{"compound": "AuCuSn2", "space_group": "R-3", "method": "HSE12s", "DOS near EF (about ±0.4 eV) [states/eV per atom]": 0.292}
{"compound": "AuPt5", "space_group": "P4/mmm, #123", "system": "substitutional Ga on the Pt site (GaPt) (site 3 of 3), 1 in 20", "method": "PBEsol", "DOS near EF (about ±0.4 eV) [states/eV per atom]": 1.157}
{"compound": "Sn2Ge3S2Se3", "space_group": "Cm", "method": "MACE-MPA-0 (machine-learned potential)", "remark": "without LO-TO splitting", "highest phonon wavenumber at q = 0 (without LO–TO splitting) [cm-1]": 230}
{"compound": "Co2IrMo", "space_group": "P4/mmm, #123", "system": "neutral Co vacancy defect (VCo), 32-atom cell, from the pure elements", "method": "MACE-MPA-0 (machine-learned potential)", "defect formation enthalpy ΔHf [eV]": 2.00}
{"compound": "AgPt2Mg6", "space_group": "P-3m1, #164", "method": "PBEsol", "DOS near EF (about ±0.2 eV) [states/eV per atom]": 0.356}
{"compound": "AlSr3O4H", "space_group": "I4/mcm, #140", "system": "substitutional N on the O site (NO), 1 in 16", "method": "HSE06", "theoretical gap between the highest occupied and lowest unoccupied levels [eV]": 2.804, "total spin magnetic moment of the cell [μ_B]": 1, "maximum local spin moment [μ_B]": 0.640}
{"compound": "Sr2Sb2Te", "space_group": "I4/mmm, #139", "system": "(1 0 1) slab, 16.6 Å film", "method": "HISS", "E_vac − E_VBM [eV]": 2.84}
{"compound": "CdAg2SiS2Se2", "space_group": "Fmm2, #42", "system": "(1 1 0) slab, 14.1 Å film", "method": "r2SCAN+rVV10", "EA [eV]": 5.09}